| Compound | Case | Theory | Remark | Si 2p core-level shift relative to the same atom in the defect-free structure [eV] | Si 2p core-level shift in the initial-state approximation, with respect to the same atom in the absence of the defect [eV] | Final-state relaxation contribution to the Si 2p BE shift vs. the same atom with no defect [eV] |
|---|---|---|---|---|---|---|
| SiO2 on the polar faces of 4H-SiC (model 4) | Si atom (bonded to 3 C at 1.84 to 1.87 Å and 1 O at 1.85 Å; bonded to the added O; 3.3 Å into the 4H-SiC from the interface at the Si face (0001) of 4H-SiC) at a regular C-C bond with added O (charge +2; 0.9 Å into the 4H-SiC from the interface at the Si face (0001) of 4H-SiC) in a stack | PBEsol ΔSCF on HSE06 geometries | atoms' shifts narrowly missed their lab check; one small model of the interface; atoms move off their sites; the passivant doesn't stay bonded at the defect; a bond of the stack has broken; the named bond stays whole, and another breaks; the frozen core made Si's shifts 12% too large in test molecules | 1.78 | 1.73 | 0.05 |
| SiO2 on Si(001) | Si atom (bonded to 3 O at 1.58 to 1.59 Å and 1 F at 1.68 Å; bonded to the added F; 1.4 Å into the amorphous SiO2 from the interface) at a regular Si-Si bond with added F (charge +1; 0.2 Å into the amorphous SiO2 from the interface) in a stack | PBEsol ΔSCF on HSE06 geometries | atoms' shifts narrowly missed their lab check; one small model of the interface; a final state kept from drawing electrons into an empty level; the frozen core made Si's shifts 12% too large in test molecules | 2.44 | 1.82 | 0.62 |